First-principles data

Compound; Symmetry; Theory; Remark; Directionally averaged hole effective mass (harmonic mean) [m₀]
B2I8Zn; P-3m1; PBEsol+D3(BJ); doubtful; 1.264